First-principles data

HSE gives W on Hf's site in HfO2 (Pca21) (charge -3, spin 1/2, about C1 symmetry, nucleus: O with 1 W at 2.03 Å and 3 Hf at 2.04 to 2.86 Å, 2.03 Å from the atom with the most spin) (remark: the electron may be partly the host's own; the sign means little, as η is near 1) a C_Q(¹⁷O) of -2.78 MHz and a quadrupolar asymmetry parameter η_Q of 0.91. r2SCAN-D4/SMD//B3LYP-D4 predicts that the aqueous oxidation of the Si-H bond of Si(SiH3)2(OH)-H (a cluster model of silicon) by H2O2 with F⁻ (3 further explicit waters, etchant at 1 mol/L, its parts already together, multistep oxidation) (remark: this method missed its lab check) has a ΔG‡(25 °C, largest rise from reactants or any earlier minimum) of 48.4 kJ mol⁻¹ and a base-10 logarithm of the per-bond Eyring rate in s⁻¹ at 25 °C and a pre-associated etchant concentration of 1 mol L⁻¹ of 4.3. GGA-PBEsol gives a charge-neutral 180° domain wall in single-layer SnGeSe2 of the SnS type, Ge and Se above and Sn and Se below (6-cell periodic supercell containing two walls, started on an upper-metal row) (remark: not checked against measurements; the wall may be at a saddle, and functionals differ widely) a domain wall formation energy (< 0 when stripe domains are lower in energy) of 27.50 meV/Å and a maximum polar displacement between domain walls normalized to the single-domain value of 0.88. r2SCAN+rVV10 on rescaled r2SCAN geometries gives a H_i center in Ta5N6 (P6_3/mcm) (lowest-energy site, H coordinated by 1 N, host N pushed off lattice sites, relative to H2 gas) (remark: not checked against measurements; the real crystal is probably full of vacancies, unlike this ideal one) a dissolution energy neglecting zero-point vibrations of 0.56 eV and a dissolution energy with r2SCAN zero-point correction of 0.76 eV. GGA-PBEsol gives diffusion of the interstitial F along the Σ9 (221)[1-10] symmetric tilt grain boundary in CsCl-type NiAl (remark: not checked against measurements) a migration energy barrier in the [1-10] direction of 0.64 eV, a migration energy barrier in the [11-4] direction of 2.33 eV, an excess migration barrier over bulk for the easiest direction of 0.41 eV and a migration barrier in the easiest direction minus the bulk's, plus the segregation energy of -1.85 eV. DD-PBE0 predicts that one F atom replacing one O atom in amorphous In-Ga-Zn oxide (In:Ga:Zn atomic ratio 1:1:2) (where the host O atom was bonded to Zn at 1.93, 2.01 and 2.11 Å and to In at 2.08 Å) (remark: a learned potential made the glass; not checked against measurements; one site in one model; includes a lasting rearrangement of the glass) has a Fermi level, counted upwards from the conduction band minimum, at which the ion takes two electrons and parts into a neutral O vacancy and a distant ion (charge +1) of -0.38 eV. transition-state theory with Eckart tunneling on CCSD(T)//ωB97X-D3(BJ) gives the gas-phase ligand-exchange reaction TaF5 + GeH4 → TaHF4 + GeH3F (remark: not checked against measurements; its basis overbinds saddles with such heavy atoms, so the barrier is probably too low) a log₁₀ of the second-order rate constant (cm³ molecule⁻¹ s⁻¹) in the infinite-pressure limit at 100 °C of -26.7, a log₁₀ of the second-order rate constant (cm³ molecule⁻¹ s⁻¹) in the infinite-pressure limit at 200 °C of -23.7, a log₁₀ of the second-order rate constant (cm³ molecule⁻¹ s⁻¹) in the infinite-pressure limit at 300 °C of -21.8 and a log₁₀ of the second-order rate constant (cm³ molecule⁻¹ s⁻¹) in the infinite-pressure limit at 400 °C of -20.4. PBEsol ΔSCF on r2SCAN+rVV10 geometries gives a C atom (in C8H19N2Ta; bonded to 2 H, N and C; C-N 1.46 Å, C-C 1.52 Å) of the adsorbed product of the step O-H* + O-Ta(NtBu)(NEt2)2* → (O)2Ta(NtBu)(NEt2)* + HNEt2 (earlier: Ta(NtBu)(NEt2)3 binds at O-H and loses NEt2 as HNEt2) on amorphous Ta2O5 with 4.7 OH groups/nm² (0.79 nm⁻² coverage) (remark: its lab check passed, but had no case like this; one small patch, and a learned potential made the glass; the surface is metastable, as it has a lower form; the product may have lower forms) a C 1s core-level binding energy (CLBE, from the surface's pre-adsorption vacuum level, aligned to one measured peak) of 290.02 eV. ωB97M-V/SMD//B3LYP-D4 with no outer waters predicts that the aqueous conversion of [Pb(H3SiO4)(OH)(H2O)2] (seesaw, singlet, ligand bound by 1 O, protonated at O ×3) to [Pb(H2SiO4)(H2O)] (trigonal pyramidal, singlet, ligand bound by 2 O, protonated at O ×2) (balanced by liquid water; ligand, in any protonation state: silicate) (remark: not checked against measurements) has a standard-state Gibbs free energy change (25 °C) of 11.0 kJ mol⁻¹. r²SCAN predicts that an O atom (neighbours Ga at 1.81 Å (which has 4 O), Ga at 1.93 Å (5 O), Zn at 1.97 Å (4 O); 2.85 Å from the defect) at an O vacancy (charge +2; the missing O was bonded to 2 Ga and 1 Zn; nearest metals Ga at 1.6 Å, Ga at 2.4 Å, Zn at 2.8 Å, Ga at 3.4 Å and Ga at 3.6 Å) in non-crystalline Ga-Zn oxide of metal composition Ga:Zn = 5:1 (remark: not checked against measurements; a learned potential made the glass; without the cell's charged background, about 0.2 eV higher per unit of positive charge; with the core hole its sign may differ) has an initial-state ΔBE(O 1s) vs. the O mean in the defect-free film of 0.01 eV and an initial-state O 1s core-level binding energy shift relative to the same atom in the defect-free structure of 0.42 eV. PBEsol on r2SCAN+rVV10 geometries gives perovskite BaZrO3 with 2 Ga for Zr and 1 O vacancy in 8 formula units (lowest arrangement found, stress-free, space group Amm2, pseudocubic axes a ≤ b ≤ c) (remark: not checked against measurements; its symmetry isn't settled) an average Born effective charge of Ga along the a axis of 3.93 e, an average Born effective charge of Ga along the b axis of 3.93 e, an average Born effective charge of Ga along the c axis of 2.26 e, an average Born effective charge of O along the a axis of -2.83 e, an average Born effective charge of O along the b axis of -2.83 e and an average Born effective charge of O along the c axis of -2.76 e. rev-vdW-DF2 gives the step 1,3-cyclohexadiene* → cyclo[CH2CHCHCHCHCH]* + H* on Mo(110) bearing a precoverage of 10.7 F atoms per nm² (1.12 nm² cell, chd: 1,3-cyclohexadiene) (remark: the layer has a lower arrangement that the search missed; the layer rearranges into a higher form than its reference, and a lower one may exist) a TS C···H distance (bond cleavage) of 1.59 Å, a ν_imag of the transition state (magnitude, slab frozen) of 817 cm⁻¹, a transition-state net Bader charge of the adsorbate of -0.79 e and a zero-point energy contribution to the forward activation barrier of -0.12 eV. GGA-PBEsol predicts that Th transport along the Σ11 (113)/[1-10] symmetric tilt grain boundary in face-centred cubic Ir (remark: the same calculation in r2SCAN missed its lab check) has a migration energy of the Th–vacancy pair on Ir sites along [1-10] of 4.34 eV and a migration energy of the Th–vacancy pair on Ir sites along [33-2] of 4.86 eV. RPBE gives a single Mo adatom at an A step (with a square microfacet) of Ag(111) (remark: the same calculation in r2SCAN+rVV10 missed its lab check on metal adatoms; the adatom is metastable, as it's lower once it enters or rearranges the surface) an energy change on adsorbing a free atom at the step's foot (negative if bound) of -2.028 eV. r²SCAN gives a nearest-neighbor Mg_B–N_B pair in h-BN (P6_3/mmc) (defect charge +1, lattice constants taken from experiment) (remark: such values missed their lab check) a N 1s XPS binding energy shift from the pristine host (initial-state approximation, one atom 3.1 Å away from the defect center) of 3.95 eV. HSE06 ΔSCF on r2SCAN geometries predicts that an O atom (neighbours In at 2.05 Å (which has 5 O), In at 2.06 Å (5 O), In at 2.16 Å (6 O); 2.6 Å from the defect) at an O vacancy (charge +2; the missing O was bonded to 4 In; nearest metals In at 2.3 Å, In at 2.4 Å, In at 2.5 Å, In at 2.8 Å and In at 3.0 Å) in non-crystalline In-Ga oxide of metal composition In:Ga = 2:1 (remark: not checked against measurements; a learned potential made the glass; without the cell's charged background, about 0.2 eV higher per unit of positive charge) has an oxygen 1s core-level binding energy minus its mean value in the film without defects of 0.70 eV. binary-encounter-Bethe (BEB) theory on G0W0 levels//ωB97X-D3(BJ) predicts that gaseous Pt(PF3)4 (name: tetrakis(trifluorophosphine)platinum) (remark: not checked against measurements) has a peak value of the total electron ionisation cross-section Q_ion of 29.2 Å² and a position of the maximum in the electron ionisation cross-section of 104 eV. HSE06 on r2SCAN geometries predicts that an O atom (bonded to 1 In and 2 Ga; 3.69 Å from the defect) at interstitial H (charge -1; as a hydroxyl; nearest metals Ga at 2.6 Å, In at 2.7 Å, Ga at 2.8 Å, Ga at 2.9 Å and Ga at 3.2 Å) in non-crystalline In-Ga oxide of metal composition In:Ga = 1:5 (remark: such values missed their lab check; a learned potential made the glass; metals trap two of the electrons, and in HSE06 such forms are almost never as stable as charge +1; includes a lasting rearrangement of the glass) has a ¹⁷O QCC (C_Q) of 6.05 MHz. ωB97M-V/SMD//B3LYP-D4 gives the aqueous reaction HCl + Ti(OH)3(OTiF2(OH)) → TiF2Cl(OH) + Ti(OH)4 (undissociated molecules at 1 mol/L in pure water, no explicit solvent) (remark: checked against only a few measurements) a free energy of reaction ΔG_r (T = 25 °C) of -0.9 kJ mol⁻¹ and an electronic energy of reaction of 14.8 kJ mol⁻¹. LAK on r2SCAN geometries predicts that wurtzite CdSe (P63mc) with Ga on 2.78% of the Cd sites (4.9×10²⁰ cm⁻³) (periodic array of neutral dopants, at the undoped r2SCAN+rVV10 lattice, no spin-orbit coupling) (remark: not checked against measurements) has a Fermi energy referenced to the CBM (RBA, dopant-free host, same electron density) of 1.016 eV and a rigid-band density of states at the Fermi level of the undoped host at the same electron concentration of 1.1e+21 per eV per cm³. r2SCAN with a full core hole predicts that an O atom (neighbours Zn at 1.95 Å (which has 4 O), Ga at 2.02 Å (4 O), Zn at 2.05 Å (4 O), Zn at 2.12 Å (4 O); 3.97 Å from the defect) at an O vacancy (charge +2; the missing O was bonded to 3 Ga; nearest metals Ga at 2.5 Å, Ga at 3.3 Å, Zn at 3.3 Å, Zn at 3.4 Å and Ga at 3.5 Å) in amorphous Ga-Zn oxide (Ga:Zn = 2:1) (remark: such values missed their lab check; a learned potential made the glass; includes a lasting rearrangement of the glass) has a defect-induced shift of the same atom's O K-edge onset of -0.25 eV and a centre-of-gravity shift of the O K-edge absorption spectrum with respect to the same atom in the defect-free cell of -0.31 eV. r2SCAN molecular dynamics predicts that the recoil ejection of Pd from the surface of Pd(100) without adsorbates (topmost Pd atom kicked along the outward surface normal, bonded by 8 Pd-Pd bonds, 1.21 nm² supercell, T = 0 K) (remark: this method missed its lab check on differences between elements' cohesive energies; r2SCAN probably overstates the slab's magnetism; from the kinematics of one elastic head-on hit from behind, so not a sputtering threshold) has a lowest helium-ion bombardment energy capable of producing the threshold recoil of 37.4 eV, a lowest neon-ion bombardment energy capable of producing the threshold recoil of 9.75 eV, a lowest argon-ion bombardment energy capable of producing the threshold recoil of 6.58 eV, a lowest krypton-ion bombardment energy capable of producing the threshold recoil of 5.30 eV, a lowest xenon-ion bombardment energy capable of producing the threshold recoil of 5.28 eV and an electron energy at which the maximum energy transfer T_max equals the threshold recoil energy of 210 keV. r²SCAN predicts that a nearest-neighbor Ge_Ga–V_N pair in wurtzite GaN (net spin moment: 1 μB for charge +1, 0 μB for charge 0) (remark: such values missed their lab check) has a photoluminescence linewidth at 0 K for recombination of a valence-band hole with the defect in charge state 0 of 0.37 eV. r2SCAN molecular dynamics gives the recoil ejection of SiF from the surface of amorphous SiO2 bearing F, in a rearranged configuration (1.45 nm² cell, 0 K, initial velocity along the outward normal given to the whole SiF unit, which is anchored by 3 Si-O bonds and whose Si sits 1.22 Å below the top atom) (remark: not checked against measurements; a learned potential made the glass; the threshold for a recoil of one of its atoms alone could be quite different) a threshold recoil energy for ejection of Si as SiFO of 22.5 eV.